First-principles data

When Hf2ZrSe6 (No. 164) (-3% biaxial strain in the (0001) plane) is calculated with HSE06 hybrid DFT (remark: doubtful: the step to a band edge, which was taken from another method's bands, may not hold here), the theoretical E_g is 0.29 eV.
When Ti2TaMoSe8 (Pmm2) (+1.2% biaxial strain in the (010) plane) is calculated with rev-vdW-DF2, the theoretical E_g is 0.00 eV.
We ran DFT-LDA on In2SeS (No. 6) (Pm order with 50% unlike pairs) and found that its theoretical E_g is 0.25 eV.
When HgZnSSe (No. 123) is calculated with SCAN, the theoretical E_g is 0.00 eV.
We ran revPBE on a 2D sheet of InAsSTe2 (remark: doubtful: the gap is so narrow that the bands may be crossed or inverted) and found that its theoretical E_g is 0.07 eV.
We ran PBE0 on CdHgTe2 (No. 115) and found that its theoretical E_g is 1.10 eV.
We ran rSCAN on TiRu2Ag (No. 225) and found that its theoretical E_g is 0.00 eV.
We ran HSE06@PBE on RbLiTa2O6 (No. 225) (at 2.5 GPa) and found that its theoretical E_g is 4.02 eV.
When BaCaZr2O6 (Amm2) is calculated with RPBE, the theoretical E_g is 3.48 eV.
When MgAl2 (No. 164) (on the lattice of CdAl2) is calculated with DFT (PBE), the theoretical E_g is 0.00 eV.
We ran HSE06@PBE on Mo4S7Se (No. 6) and found that its theoretical E_g is 1.22 eV.
We ran DFT (PBEsol) on Ru2Al3 (No. 194) and found that its theoretical E_g is 0.00 eV.